Computed values

Calculations on ilmenite-type LN (NSP calculation) with r2SCAN+rVV10 yield an E_form of -2.8 eV/atom. As measured, LiNbO3 (hexagonal, R3c) has a formation enthalpy of -1365.2 kJ/mol, or -2.8299 eV/atom (298 K). Calculations on a (101) slab of B2O6Pb3 (space group P-1) with r2SCAN+rVV10 (remark: a learned potential puts a cut that couldn't be used 0.06 J/m² lower) yield a semilocal ionisation potential IP = E_vac − EV of 5.26 eV and an E_vac − E_CBM (semilocal DFT) of 2.63 eV.